Calculated properties

DFT (r2SCAN) run on amorphous InGaZnO₄ with a low mass density of 5.24 g cm⁻³, In atom (bonded to 5 O; 2.60 Å from the defect) at interstitial H (charge -1; as a hydroxyl; nearest metals Ga at 2.5 Å, In at 2.6 Å, Zn at 2.8 Å, In at 3.0 Å and In at 3.1 Å) (remark: not checked against measurements; a learned potential made the glass; metals trap two of the electrons, and in HSE06 such forms are almost never as stable as charge +1; without the cell's charged background, about 0.2 eV higher per unit of positive charge; with the core hole its sign may differ) finished: initial-state ΔBE(In 1s) vs. the In mean in the defect-free film = -0.22 eV, ΔE_B(In 1s, initial state) with respect to the same site in the defect-free cell = 0.06 eV
DFT (r2SCAN) run on amorphous In-Ga-Zn oxide (In:Ga:Zn = 2:1:1), In atom (neighbours O at 2.06, 2.09, 2.12 and 2.30 Å; H at 1.85 Å; nearest metal Ga at 3.11 Å; 1.85 Å from the defect) at an O vacancy holding two H (charge 0; as two H on metals; the missing O was bonded to 4 In; nearest metals In at 1.9 Å, In at 2.4 Å, In at 2.6 Å, In at 3.5 Å and In at 3.6 Å) (remark: not checked against measurements; a learned potential made the glass; includes a lasting rearrangement of the glass; with the core hole its sign may differ) finished: initial-state ΔBE(In 1s) vs. the In mean in the defect-free film = 0.25 eV, ΔE_B(In 1s, initial state) with respect to the same site in the defect-free cell = 0.39 eV
DFT (r2SCAN) run on amorphous In-Ga-Zn oxide (In:Ga:Zn = 5:1:3), In atom (with a share of the trapped electrons; neighbours O at 2.13, 2.23, 2.29, 2.31 and 2.50 Å; nearest metal In at 2.98 Å; 1.99 Å from the defect) at an O vacancy (charge 0; the missing O was bonded to 2 In, 1 Ga and 1 Zn; nearest metals In at 1.6 Å, In at 2.0 Å, Zn at 2.5 Å, Ga at 2.8 Å and Zn at 3.6 Å) (remark: not checked against measurements; a learned potential made the glass; with the core hole its sign may differ) finished: initial-state ΔBE(In 1s) vs. the In mean in the defect-free film = 0.55 eV, ΔE_B(In 1s, initial state) with respect to the same site in the defect-free cell = 0.17 eV
DFT (r2SCAN) run on amorphous In-Ga-O with In:Ga = 1:1, In atom (bonded to 6 O; 3.15 Å from the defect) at interstitial H (charge -1; as a hydroxyl; nearest metals Ga at 2.4 Å, In at 2.6 Å, Ga at 2.9 Å, Ga at 3.0 Å and Ga at 3.1 Å) (remark: not checked against measurements; a learned potential made the glass; metals trap two of the electrons, and in HSE06 such forms are almost never as stable as charge +1; includes a lasting rearrangement of the glass; without the cell's charged background, about 0.2 eV higher per unit of positive charge; with the core hole its sign may differ) finished: initial-state ΔBE(In 1s) vs. the In mean in the defect-free film = 0.08 eV, ΔE_B(In 1s, initial state) with respect to the same site in the defect-free cell = 0.05 eV
DFT (r2SCAN) run on amorphous In-Ga-Zn-O (In:Ga:Zn = 10:1:1), In atom (bonded to 6 O; 3.86 Å from the defect) at interstitial H (charge -1; as H on metal; nearest metals In at 1.8 Å, In at 2.1 Å, In at 2.8 Å, In at 2.8 Å and In at 2.8 Å) (remark: not checked against measurements; a learned potential made the glass; usually not the lowest form at this charge; without the cell's charged background, about 0.2 eV higher per unit of positive charge; with the core hole its sign may differ) finished: initial-state ΔBE(In 1s) vs. the In mean in the defect-free film = 0.05 eV, ΔE_B(In 1s, initial state) with respect to the same site in the defect-free cell = -0.07 eV
DFT (r2SCAN) run on amorphous In-Ga-Zn-O (In:Ga:Zn = 1:3:2), In atom (bonded to 5 O; 2.69 Å from the defect) at an O vacancy (charge 0; the missing O was bonded to 1 In and 2 Ga; nearest metals Ga at 1.5 Å, Ga at 1.6 Å, In at 2.7 Å, Zn at 3.3 Å and In at 3.5 Å) (remark: not checked against measurements; a learned potential made the glass; with the core hole its sign may differ) finished: initial-state ΔBE(In 1s) vs. the In mean in the defect-free film = 0.54 eV, ΔE_B(In 1s, initial state) with respect to the same site in the defect-free cell = 0.24 eV
DFT (r2SCAN) run on amorphous In-Ga-Zn oxide (In:Ga:Zn = 2:2:1), In atom (neighbours O at 2.05, 2.15, 2.26, 2.40 and 2.64 Å; H at 1.72 Å; nearest metal Ga at 3.20 Å; 1.72 Å from the defect) at interstitial H (charge -1; as H on metal; nearest metals In at 1.7 Å, Ga at 2.5 Å, Ga at 2.6 Å, Ga at 3.3 Å and Ga at 3.3 Å) (remark: not checked against measurements; a learned potential made the glass; the structure isn't a minimum in HSE06; usually not the lowest form at this charge; without the cell's charged background, about 0.2 eV higher per unit of positive charge; with the core hole its sign may differ) finished: initial-state ΔBE(In 1s) vs. the In mean in the defect-free film = 0.06 eV, ΔE_B(In 1s, initial state) with respect to the same site in the defect-free cell = -0.53 eV
DFT (r2SCAN) run on amorphous In2O3, In atom (bonded to 6 O; 2.79 Å from the defect) at interstitial H (charge -1; as a hydroxyl; nearest metals In at 2.6 Å, In at 2.7 Å, In at 2.8 Å, In at 2.9 Å and In at 2.9 Å) (remark: not checked against measurements; a learned potential made the glass; it may ionize in a larger cell; metals trap two of the electrons, and in HSE06 such forms are almost never as stable as charge +1; includes a lasting rearrangement of the glass; without the cell's charged background, about 0.2 eV higher per unit of positive charge; with the core hole its sign may differ) finished: initial-state ΔBE(In 1s) vs. the In mean in the defect-free film = 0.16 eV, ΔE_B(In 1s, initial state) with respect to the same site in the defect-free cell = 0.14 eV
DFT (r2SCAN) run on amorphous In-Ga-Zn oxide (In:Ga:Zn = 2:1:2), In atom (bonded to 5 O; 2.64 Å from the defect) at interstitial H (charge +1; as a hydroxyl; nearest metals Zn at 2.5 Å, Zn at 2.5 Å, Zn at 2.5 Å, In at 2.6 Å and In at 2.7 Å) (remark: not checked against measurements; a learned potential made the glass; the structure isn't a minimum in HSE06; without the cell's charged background, about 0.2 eV higher per unit of positive charge; with the core hole its sign may differ) finished: initial-state ΔBE(In 1s) vs. the In mean in the defect-free film = -0.42 eV, ΔE_B(In 1s, initial state) with respect to the same site in the defect-free cell = -0.09 eV
DFT (r2SCAN) run on amorphous In-Ga-Zn oxide (In:Ga:Zn = 3:1:1), In atom (bonded to 5 O and 1 H; to 6 O without the defect; 2.17 Å from the defect) at an O vacancy holding one H (charge +1; as H on metal; the missing O was bonded to 2 In, 1 Ga and 1 Zn; nearest metals Ga at 1.9 Å, In at 2.4 Å, In at 2.5 Å, Zn at 2.6 Å and In at 3.4 Å) (remark: not checked against measurements; a learned potential made the glass; without the cell's charged background, about 0.2 eV higher per unit of positive charge; with the core hole its sign may differ) finished: initial-state ΔBE(In 1s) vs. the In mean in the defect-free film = 0.13 eV, ΔE_B(In 1s, initial state) with respect to the same site in the defect-free cell = 0.48 eV
DFT (r2SCAN) run on amorphous In-Ga-Zn-O (In:Ga:Zn = 4:1:1), In atom (with a share of the trapped electrons; neighbours O at 2.12, 2.16, 2.21 and 2.24 Å; nearest metal Ga at 2.77 Å; 2.04 Å from the defect) at an O vacancy (charge 0; the missing O was bonded to 2 In, 1 Ga and 1 Zn; nearest metals Ga at 1.3 Å, In at 2.0 Å, In at 2.4 Å, Zn at 2.5 Å and In at 3.5 Å) (remark: not checked against measurements; a learned potential made the glass; with the core hole its sign may differ) finished: initial-state ΔBE(In 1s) vs. the In mean in the defect-free film = 0.25 eV, ΔE_B(In 1s, initial state) with respect to the same site in the defect-free cell = 0.17 eV
DFT (r2SCAN) run on amorphous In-Ga-Zn-O (In:Ga:Zn = 4:2:3), In atom (bonded to 4 O and 1 H; to 4 O without the defect; 2.18 Å from the defect) at interstitial H (charge -1; as H on metal; nearest metals In at 1.8 Å, In at 2.2 Å, Zn at 2.4 Å, In at 2.5 Å and In at 3.1 Å) (remark: not checked against measurements; a learned potential made the glass; usually not the lowest form at this charge; without the cell's charged background, about 0.2 eV higher per unit of positive charge; with the core hole its sign may differ) finished: initial-state ΔBE(In 1s) vs. the In mean in the defect-free film = -0.14 eV, ΔE_B(In 1s, initial state) with respect to the same site in the defect-free cell = -0.17 eV
DFT (r2SCAN) run on amorphous In-Ga oxide (In:Ga = 3:1), In atom (bonded to 6 O; 3.80 Å from the defect) at interstitial H (charge +1; as a hydroxyl; nearest metals Ga at 2.4 Å, In at 2.5 Å, Ga at 2.5 Å, In at 2.6 Å and In at 3.3 Å) (remark: not checked against measurements; a learned potential made the glass; without the cell's charged background, about 0.2 eV higher per unit of positive charge; with the core hole its sign may differ) finished: initial-state ΔBE(In 1s) vs. the In mean in the defect-free film = 0.07 eV, ΔE_B(In 1s, initial state) with respect to the same site in the defect-free cell = 0.01 eV
DFT (r2SCAN) run on amorphous In-Ga-Zn oxide (In:Ga:Zn = 1:3:6), In atom (bonded to 5 O; 3.83 Å from the defect) at an O vacancy (charge 0; the missing O was bonded to 2 Ga and 1 Zn; nearest metals Ga at 1.3 Å, Ga at 1.3 Å, Zn at 3.0 Å, Zn at 3.0 Å and Zn at 3.5 Å) (remark: not checked against measurements; a learned potential made the glass; includes a lasting rearrangement of the glass; with the core hole its sign may differ) finished: initial-state ΔBE(In 1s) vs. the In mean in the defect-free film = 0.03 eV, ΔE_B(In 1s, initial state) with respect to the same site in the defect-free cell = -0.17 eV
DFT (r2SCAN) run on amorphous In-Ga-Zn-O (In:Ga:Zn = 2:1:3), In atom (neighbours O at 2.05, 2.12, 2.13, 2.17 and 2.22 Å; nearest metal Zn at 2.92 Å; 2.35 Å from the defect) at an O vacancy (charge +2; the missing O was bonded to 2 In and 1 Zn; nearest metals Zn at 2.1 Å, In at 2.2 Å, In at 2.3 Å, In at 3.3 Å and Zn at 3.5 Å) (remark: not checked against measurements; a learned potential made the glass; without the cell's charged background, about 0.2 eV higher per unit of positive charge; with the core hole its sign may differ) finished: initial-state ΔBE(In 1s) vs. the In mean in the defect-free film = -0.08 eV, ΔE_B(In 1s, initial state) with respect to the same site in the defect-free cell = 0.86 eV
DFT (r2SCAN) run on amorphous In-Ga-Zn-O (In:Ga:Zn = 3:2:1), In atom (with a share of the trapped electrons; neighbours O at 2.20, 2.21, 2.30, 2.31 and 2.33 Å; nearest metal In at 2.85 Å; 4.74 Å from the defect) at interstitial H (charge -1; as a hydroxyl; nearest metals Zn at 2.6 Å, Ga at 2.6 Å, In at 2.8 Å, Ga at 2.9 Å and Zn at 3.3 Å) (remark: not checked against measurements; a learned potential made the glass; metals trap two of the electrons, and in HSE06 such forms are almost never as stable as charge +1; includes a lasting rearrangement of the glass; without the cell's charged background, about 0.2 eV higher per unit of positive charge; with the core hole its sign may differ) finished: initial-state ΔBE(In 1s) vs. the In mean in the defect-free film = 0.07 eV, ΔE_B(In 1s, initial state) with respect to the same site in the defect-free cell = 0.39 eV
DFT (r2SCAN) run on amorphous In-Ga-Zn-O (In:Ga:Zn = 1:1:4), In atom (bonded to 6 O; 3.53 Å from the defect) at an O vacancy holding two H (charge 0; as two H on metals; the missing O was bonded to 1 In and 3 Zn; nearest metals Zn at 1.9 Å, Zn at 2.1 Å, Zn at 2.3 Å, In at 2.6 Å and Zn at 3.1 Å) (remark: not checked against measurements; a learned potential made the glass; with the core hole its sign may differ) finished: initial-state ΔBE(In 1s) vs. the In mean in the defect-free film = -0.42 eV, ΔE_B(In 1s, initial state) with respect to the same site in the defect-free cell = 0.15 eV
DFT (r2SCAN) run on amorphous In-Ga-Zn-O (In:Ga:Zn = 1:4:1), In atom (bonded to 5 O; to 6 O without the defect; 2.50 Å from the defect) at an O vacancy holding one H (charge +1; as H on metal; the missing O was bonded to 1 In and 2 Ga; nearest metals Ga at 1.9 Å, In at 2.5 Å, Ga at 2.9 Å, Ga at 2.9 Å and Ga at 3.3 Å) (remark: not checked against measurements; a learned potential made the glass; without the cell's charged background, about 0.2 eV higher per unit of positive charge; with the core hole its sign may differ) finished: initial-state ΔBE(In 1s) vs. the In mean in the defect-free film = 0.02 eV, ΔE_B(In 1s, initial state) with respect to the same site in the defect-free cell = 0.29 eV
DFT (r2SCAN) run on amorphous In-Ga-Zn-O (In:Ga:Zn = 5:1:6), In atom (bonded to 5 O and 1 H; to 6 O without the defect; 2.00 Å from the defect) at interstitial H (charge -1; as H on metal; nearest metals In at 1.9 Å, In at 2.0 Å, In at 2.2 Å, Zn at 2.9 Å and In at 3.5 Å) (remark: not checked against measurements; a learned potential made the glass; usually not the lowest form at this charge; includes a lasting rearrangement of the glass; without the cell's charged background, about 0.2 eV higher per unit of positive charge; with the core hole its sign may differ) finished: initial-state ΔBE(In 1s) vs. the In mean in the defect-free film = -0.02 eV, ΔE_B(In 1s, initial state) with respect to the same site in the defect-free cell = 0.27 eV
DFT (r2SCAN) run on amorphous In-Zn-O with In:Zn = 1:1, In atom (bonded to 5 O; to 6 O without the defect; 2.29 Å from the defect) at an O vacancy holding two H (charge +2; as one H on metal and a hydroxyl; the missing O was bonded to 2 In and 1 Zn; nearest metals Zn at 1.9 Å, In at 2.0 Å, In at 2.3 Å, In at 3.2 Å and In at 3.4 Å) (remark: not checked against measurements; a learned potential made the glass; without the cell's charged background, about 0.2 eV higher per unit of positive charge; with the core hole its sign may differ) finished: initial-state ΔBE(In 1s) vs. the In mean in the defect-free film = 0.48 eV, ΔE_B(In 1s, initial state) with respect to the same site in the defect-free cell = 0.46 eV
DFT (r2SCAN) run on amorphous In-Ga oxide (In:Ga = 1:5), In atom (bonded to 5 O; 3.08 Å from the defect) at an O vacancy (charge 0; the missing O was bonded to 3 Ga; nearest metals Ga at 1.5 Å, Ga at 1.6 Å, Ga at 2.3 Å, In at 3.1 Å and Ga at 3.4 Å) (remark: not checked against measurements; a learned potential made the glass; with the core hole its sign may differ) finished: initial-state ΔBE(In 1s) vs. the In mean in the defect-free film = 0.56 eV, ΔE_B(In 1s, initial state) with respect to the same site in the defect-free cell = 0.23 eV
DFT (r2SCAN) run on amorphous In-Zn-O with In:Zn = 1:3, In atom (bonded to 5 O; 3.72 Å from the defect) at an O vacancy holding two H (charge +2; as one H on metal and a hydroxyl; the missing O was bonded to 1 In and 3 Zn; nearest metals Zn at 1.9 Å, Zn at 1.9 Å, In at 2.4 Å, Zn at 2.5 Å and Zn at 3.0 Å) (remark: not checked against measurements; a learned potential made the glass; without the cell's charged background, about 0.2 eV higher per unit of positive charge; with the core hole its sign may differ) finished: initial-state ΔBE(In 1s) vs. the In mean in the defect-free film = 0.15 eV, ΔE_B(In 1s, initial state) with respect to the same site in the defect-free cell = -0.07 eV
DFT (r2SCAN) run on amorphous In-Zn oxide (In:Zn = 1:2), In atom (bonded to 4 O; to 5 O without the defect; 2.40 Å from the defect) at an O vacancy (charge +2; the missing O was bonded to 3 In and 2 Zn; nearest metals Zn at 2.2 Å, In at 2.4 Å, In at 2.4 Å, Zn at 2.4 Å and In at 2.6 Å) (remark: not checked against measurements; a learned potential made the glass; without the cell's charged background, about 0.2 eV higher per unit of positive charge; with the core hole its sign may differ) finished: initial-state ΔBE(In 1s) vs. the In mean in the defect-free film = 0.34 eV, ΔE_B(In 1s, initial state) with respect to the same site in the defect-free cell = 0.36 eV
DFT (r2SCAN) run on amorphous In-Ga-O with In:Ga = 2:1, In atom (bonded to 6 O; 3.73 Å from the defect) at interstitial H (charge -1; as a hydroxyl; nearest metals In at 2.4 Å, In at 2.6 Å, In at 2.7 Å, In at 2.8 Å and Ga at 3.1 Å) (remark: not checked against measurements; a learned potential made the glass; metals trap two of the electrons, and in HSE06 such forms are almost never as stable as charge +1; without the cell's charged background, about 0.2 eV higher per unit of positive charge; with the core hole its sign may differ) finished: initial-state ΔBE(In 1s) vs. the In mean in the defect-free film = 0.17 eV, ΔE_B(In 1s, initial state) with respect to the same site in the defect-free cell = 0.11 eV
DFT (r2SCAN) run on amorphous In-Ga-Zn-O (In:Ga:Zn = 1:1:2), In atom (bonded to 6 O; 3.31 Å from the defect) at interstitial H (charge +1; as a hydroxyl; nearest metals Zn at 2.5 Å, Zn at 2.6 Å, Zn at 2.6 Å, Zn at 2.9 Å and Zn at 3.0 Å) (remark: not checked against measurements; a learned potential made the glass; includes a lasting rearrangement of the glass; without the cell's charged background, about 0.2 eV higher per unit of positive charge; with the core hole its sign may differ) finished: initial-state ΔBE(In 1s) vs. the In mean in the defect-free film = 0.20 eV, ΔE_B(In 1s, initial state) with respect to the same site in the defect-free cell = 0.08 eV